First-principles data

rev-vdW-DF2 predicts that atomic H on the stepped Ir(211) surface (1.4 H/nm², most stable site) has a lowest of the three H normal-mode frequencies in a rigid host of 414 cm⁻¹, a second lowest of the three H normal-mode frequencies in a rigid host of 921 cm⁻¹ and a H local vibrational mode (LVM) frequency, highest of three, host frozen of 1369 cm⁻¹.
r²SCAN predicts that wurtzite-type Al<sub>0.83</sub>Sc<sub>0.17</sub>N with indium substituted on 12.5% of the cation sites (0 GPa, one Al<sub>34</sub>Sc<sub>8</sub>In<sub>6</sub>N<sub>48</sub> quasirandom supercell, spatially uniform +P to −P switching through P6_3/mmc) (remark: not checked against measurements) has a polarisation switching barrier of 204.6 meV per formula unit, a reaction energy of polarization switching, E<sub>final</sub> − E<sub>initial</sub>, without dopant rearrangement of 3.1 meV per formula unit and a spontaneous polarization P<sub>s</sub> (half the switched charge along c) of 121.3 μC/cm².
harmonic transition-state theory on rev-vdW-DF2 gives CHCHCCC(a) → CHCHC(a) + C2(a), NiSi(111), Ni/Si termination (remark: this method missed its lab check on barriers; the surface itself rearranges) a log₁₀ of the forward rate constant k<sub>f</sub> (s⁻¹) at 200 °C of -4.7, a log₁₀ of the forward rate constant k<sub>f</sub> (s⁻¹) at 300 °C of -1.4, a log₁₀ of the forward rate constant k<sub>f</sub> (s⁻¹) at 400 °C of 0.8 and a log10 of the site-normalized backward rate constant in s⁻¹ at unit coverages, 300 °C of -2.3.
harmonic transition-state theory on optB88-vdW//rev-vdW-DF2 predicts that the elementary step IrH(PF<sub>3</sub>)<sub>2</sub>* → Ir(PF<sub>3</sub>)<sub>2</sub>* + H* at the Al/Ir-terminated (110) surface of IrAl (remark: the same calculation in rev-vdW-DF2 missed its lab check on barriers) has a log₁₀ of the forward rate constant k<sub>f</sub> (s⁻¹) at 200 °C of 12.7, a log₁₀ of the forward rate constant k<sub>f</sub> (s⁻¹) at 300 °C of 12.7, a log₁₀ of the forward rate constant k<sub>f</sub> (s⁻¹) at 400 °C of 12.8 and a log10 of the site-normalized backward rate constant in s⁻¹ at unit coverages, 300 °C of 9.1.
r2SCAN+rVV10 gives Pt_4 on single-layer WSe<sub>2</sub> (lowest-energy 3D or upright configuration) a smallest Pt-Pt separation within the cluster of 2.54 Å, a minimum distance to surface Se atoms of 2.33 Å, a net atomic charge summed over the cluster, Bader method of -0.28 e, a net spin magnetization of the cluster by Hirshfeld partitioning of 1.8 Bohr magnetons and a cluster/support interaction energy with the isolated cluster kept at its adsorbed geometry (positive for attraction) of 4.22 eV.
HSE06 on r2SCAN+rVV10 geometries predicts that anatase TiO2 with 4 In for Ti and 4 Sb for Ti in 8 formula units (lowest arrangement found, stress-free, space group I-4m2) (remark: not checked against measurements) has a calculated bandgap of 3.0 eV.
RPBE gives substitutional Cl on Ru sites at the RuAl(110)/TiN(111) interface (Ti-terminated TiN) (solute coverage 1 atom per 1.64 nm², 13:21 coincidence cell, 11.3° rotation, TiN strained 1.7% and -1.2%) (remark: not checked against measurements; an idealized interface, with no sites tried inside the TiN) a segregation energy at the most stable site, relative to a substitutional site in bulk RuAl (negative = favorable segregation) of -1.31 eV.
r2SCAN-D4//ωB97X-D3(BJ) predicts that the gas-phase dissociative electron attachment e⁻ + BMeBr → BMe + Br⁻ (remark: not checked against measurements) has a reaction threshold energy from thermochemistry at 0 K of 0.44 eV.